1. AgZnGaTe3 in Cm: r²SCAN electron effective mass 0.08 m0
2. FeNi6 in R-3: PBEsol+DMFT largest long-lived d-shell local moment in the paramagnetic state 2.541 μB, maximum instantaneous local moment of a d shell 2.765 μB
3. Ag4Zn2TiGeSe8 in C2: GGA-PBEsol electron effective mass 0.14 m0
4. CaCoMnGe2 in I-4m2: PET-OMat-S (machine-learned potential) volume 17.1 Å3/atom
5. Fr2TaOCl5 in I4mm, Te dopant on a Cl site (Te_Cl) (site 2 of 2), sublattice concentration 1/20: HISS calculated largest eigenvalue gap in the neighborhood of the Fermi level 2.111 eV, calculated energy of the lowest unoccupied state relative to the highest occupied state 2.111 eV, total spin magnetic moment of the cell 1 μB, largest atomic spin magnetic moment 0.543 μB
6. Li2UTe3 in C2/m, (010) surface, 6.4 Å film: GGA-PBEsol ionization potential (IP) 4.17 eV
7. (010) In5N2AsSb2 surface in Cm, slab thickness = 8.0 Å: PET-MAD-S 1.6 (machine-learned potential) surface formation energy 0.44 J/m2
8. (0001) Ni3AuSb8 surface in R-3, slab thickness = 10.9 Å: HSE near-Fermi-level density of states (DOS, window half-width ≈ 0.2 eV) 0.477 states/eV per atom